First-principles data

NiAl2 (Fm-3m, #225) by r2SCAN+rVV10 -> density of states within about 0.4 eV of the Fermi level 0.437 states/eV per atom